DFT results

* magnesium cadmium zinc telluride MgCdZnTe<sub>3</sub> [P3m1, No. 156]: GGA-PBE average electron effective mass 0.10 m₀
* tungsten molybdenum sulfide WMoS<sub>4</sub> [P-6m2, No. 187], +3.6% shear strain between [1-100] and [0001]: PBE+D3(BJ) (remark: doubtful) average electron effective mass 0.55 m₀
* strontium oxide SrO [P4/nmm, No. 129]: r2SCAN+D3(BJ) average electron effective mass 0.42 m₀; vs observed: SrO (Fm-3m): electron mass 0.77 m_e (polaron, Hall mobility)
* beryllium zinc bromide Be<sub>2</sub>ZnBr<sub>6</sub> [C222, No. 21]: GGA-PBEsol average electron effective mass 0.41 m₀